{"formula": "ZnEt2 adsorbed on GaN(0001), with three Cl for every four top Ga atoms", "case": "adsorbed without dissociation, 0.95/nm²", "xc": "RPBE-D3//r2SCAN+rVV10", "remark": "not checked against measurements; the slab has an unscreened polarization field", "binding energy to the surface (negative if bound) [eV]": -0.41}
{"formula": "InMe3 adsorbed on Pt(111), with a quarter layer of O in fcc hollows (2×2)", "case": "adsorbed without dissociation, 0.94/nm²", "xc": "vdW-DF2", "remark": "not checked against measurements; at best metastable, as a reacted form is lower in r2SCAN+rVV10", "binding energy to the surface (negative if bound) [eV]": -0.69}
{"formula": "SiH2I2 adsorbed on a free monolayer of WS2", "case": "coverage 0.72 per nm², intact", "xc": "RPBE-D3//r2SCAN+rVV10", "remark": "not checked against measurements", "binding energy to the surface (negative if bound) [eV]": -0.53}
{"formula": "AlH(N(CH3)2)2 adsorbed on Al-terminated Ni2Al3(10-11)", "xc": "RPBE//rev-vdW-DF2", "remark": "the same calculation in rev-vdW-DF2 missed its lab check", "ΔE_ads (negative for stable adsorption) [eV]": -1.83, "reaction energy to form it from solid aluminum and gaseous CH4, NH3 and H2 [eV]": 2.73}
{"formula": "SiH3CH3 adsorbed on the Cl-precovered (8.1 nm⁻²), Si-terminated (112) surface of tetragonal MoSi2", "case": "supercell area of 1.24 nm²", "xc": "optB88-vdW//rev-vdW-DF2", "remark": "the same calculation in rev-vdW-DF2 missed its lab check on clean surfaces; the surface itself rearranges; the layer has a lower arrangement that the search missed; may include a further rebuilding of the surface", "ΔE_ads (negative for stable adsorption) [eV]": -0.44, "change in adsorption energy relative to the clean surface (positive = weaker binding) [eV]": -0.06}
{"formula": "Co(CO)3(NO) adsorbed on the mixed aluminum/cobalt-terminated (110) face of CoAl already covered with 4.4 CH3 species per square nanometer", "case": "supercell area of 0.91 nm²", "xc": "rev-vdW-DF2", "remark": "this method missed its lab check on clean surfaces; the layer rearranges into a higher form than its reference, and a lower one may exist", "ΔE_ads (negative for stable adsorption) [eV]": -2.40}
{"formula": "Ru(CH3)Cp(CO)2 adsorbed on Ru(0001) precovered with 1.9 (Cp) per nm²", "case": "1.59 nm² cell", "xc": "r2SCAN+rVV10//rev-vdW-DF2", "remark": "the same calculation in rev-vdW-DF2 missed its lab check on clean surfaces", "ΔE_ads (negative for stable adsorption) [eV]": -3.37}
{"formula": "SiH2I2* on Si-terminated TaSi2(10-12) precovered by N(CH3)2* at 3.9 nm⁻²", "case": "supercell area of 1.53 nm²", "xc": "optB88-vdW//rev-vdW-DF2", "remark": "the same calculation in rev-vdW-DF2 missed its lab check on clean surfaces; an adsorbed state may be short-lived; it may split as it lands", "ΔE_ads (negative for stable adsorption) [eV]": -0.54}